[GGA-PBEsol] BaSr2Zn in P4mm: formation energy per atom = -0.08 eV/atom
[GGA-PBEsol] ordered AlP0.4Sb0.6 in C2: formation energy per atom = -0.27 eV/atom